Simulation summary

| crystal | space group | case | method | remark | mean phonon-defect scattering rate from the force-constant change alone (2 THz) [ns⁻¹] | mean phonon-defect scattering rate from the force-constant change alone (3 THz) [ns⁻¹] | mean phonon-defect scattering rate from the force-constant change alone (4 THz) [ns⁻¹] | mean phonon-defect scattering rate from the force-constant change alone (6 THz) [ns⁻¹] | mean phonon-defect scattering rate from the force-constant change alone (8 THz) [ns⁻¹] | mean phonon-defect scattering rate from the force-constant change alone (12 THz) [ns⁻¹] |
|---|---|---|---|---|---|---|---|---|---|---|
| 4H-SiC | P63mc | Se on C's site, 4H polytype, hexagonal (h) C site, charge +2, no free-carrier scattering, 1e20 defects/cm³ | r2SCAN + T-matrix and Boltzmann transport | this method missed its lab check on dopants that give free carriers; the defect's scattering is probably a little low | 0.052 | 0.27 | 0.94 | 7.3 | 89 | 64 |